ordered CaSe₀.₅Te₀.₅ in R3̄m, #166 was studied in HSE06, where its calculated minimum direct energy gap equals 3.315 eV. AuAlSiSe₄ in I4̄, #82 was studied in HSE06, where its calculated minimum direct energy gap equals 2.559 eV and its directionally averaged hole effective mass (harmonic mean) equals 0.938 m_0. Within AM05, Mg2SiO4 in Fd-3m (-3.6% biaxial strain in the (001) plane) is found to have a calculated minimum direct energy gap of 5.341 eV. Measurements on unstrained Mg2SiO4 (forsterite, Pnma) find a band gap of 8.8 eV. In6As5Sb in P-4m2 was studied in HSE06, where its calculated minimum direct energy gap equals 0.192 eV.